Formula	Symmetry	Case	Functional	Remark	Result	experiment
SiGe5N8	Pm	(010) biaxial strain, ε = -2%	PBE+D3(BJ)	-	calculated minimum direct energy gap 2.905 eV	-
Co3NiSi4	R3	(11-20) biaxial strain, ε = -2%	LDA	-	average volume per atom 10.2 Å³ per atom	-
Y2Sc2AlIn3N8	P2	-1.5% uniaxial strain parallel to [001]	B3LYP	-	calculated minimum direct energy gap 2.489 eV	-
B2NSb	Amm2	-	r²SCAN+D3(BJ)	-	formation energy from the elements 0.58 eV/atom	-
Pb6SSe2Te3	C2/m	(001) biaxial strain, ε = +2.4%	PET-OMAD-S (machine-learned potential)	-	average volume per atom 30.8 Å³ per atom	-
ScGaN2	P3m1	same cell size and shape as InGaN2	LDA	-	C33 226.4 GPa; C44 45.28 GPa; Voigt-Reuss-Hill Poisson ratio ν_VRH 0.308; longitudinal wave speed c_L in a polycrystal 7.022 km s⁻¹; aggregate shear-wave velocity V_S 3.696 km s⁻¹; Debye temperature derived from elastic moduli 522.4 K	-
In5GaBi6	P-4m2	-	LDA	-	formation energy from the elements 0.00 eV/atom	-
AlInGa4As6	Cm	+3.6% equibiaxial strain in (001), other strain components zero	GGA-PBEsol	-	ΔE vs. the undeformed cell 28.88 meV atom⁻¹; avg. in-plane stress (+ = tension) 4.979 GPa	-
HfSnSi2O8	I-4m2	(001) biaxial strain, ε = -2.4%	HSE06@PBE	-	calculated minimum direct energy gap 4.726 eV	-
CaAl2Si2-type BaCd2As2	-	-	r²SCAN	-	bulk modulus K 50 GPa	-
Ir3Te5Se	Cm	-	PET-OMat-S (machine-learned potential)	-	average volume per atom 23.9 Å³ per atom	-
BaSrZrTiO6	Pmm2	+3% biaxial strain in the (001) plane	MACE-MPA-0 (machine-learned potential)	-	ΔE vs. the undeformed cell 21.11 meV atom⁻¹; avg. in-plane stress (+ = tension) 7.704 GPa	-
BaZrTi2O7	Imma	-	SevenNet-0 (machine-learned potential)	-	average volume per atom 12.7 Å³ per atom	-
CoNiO2	P2/m	(100) biaxial strain, ε = +1.6%	rigid-ion Morse (force field)	doubtful	ΔE vs. the undeformed cell 5.142 meV atom⁻¹; avg. in-plane stress (+ = tension) 5.380 GPa	-
InGaAlP3	Cm	-	r²SCAN	-	average volume per atom 22.0 Å³ per atom	-
CdCr2S4 thiospinel	-	-	LDA	doubtful: the gap is so narrow that the bands may be crossed or inverted	calculated E_g 0.14 eV	optical gap = 1.57 eV (spinel, optical measurements)